Simulation summary

According to r2SCAN+rVV10, Re_4 cluster on 1L-WS2 (energetically best mounded or standing shape) has a min. d(Re–Re), intracluster of 2.39 Å, a closest contact with a surface S atom of 2.21 Å, a total Bader charge of the cluster of 1.37 e, a cluster net spin magnetic moment from Hirshfeld analysis of 0.0 μ_B and an adhesion energy relative to the free cluster frozen in its supported geometry (positive = bound) of 6.44 eV.